Calculated properties

Ir2PtNiAl4 (space group P4mm), Co substituting for Ir (8-fold site), 1 in 8 | OFR2 (remark: doubtful: it includes the strain energy of another functional's geometry) | substitution energy E_sub 0.77 eV
Pt2CuAl (space group P4/mmm, tetragonal), iron at the aluminum position (Fe_{Al}), substituted fraction x = 1/8 | r²SCAN+rVV10 | substitution energy E_sub 1.86 eV
Ga3Al3PAs5 (space group Pmm2, orthorhombic), silicon at the gallium position (Si_{Ga}) (next to 3 As and 1 P), substituted fraction x = 1/6 | r2SCAN (remark: doubtful) | substitution energy E_sub 1.77 eV
CdHg3ZnSe5 (space group Imm2), As substituting for Se (site 4 of 5), 1 in 15 | PBEsol | substitution energy E_sub 1.54 eV
Ti4TaAl2C3 (space group R3m, rhombohedral), sulfur at the carbon position (S_{C}) (site 3 of 3), substituted fraction x = 1/12 | PBEsol | substitution energy E_sub -0.38 eV
LiZrPdAl (space group F-43m), Na substituting for Li, 1 in 8 | r²SCAN+D3(BJ)-ATM | substitution energy E_sub 1.51 eV
CsIF6 (space group R-3), O substituting for F, 1 in 18 | r2SCAN | substitution energy E_sub 2.02 eV
V2O5 (space group C2/m), Cl substituting for O (3-fold site), 1 in 20 | MS-B86bl (remark: doubtful: it includes the strain energy of another functional's geometry) | substitution energy E_sub 2.35 eV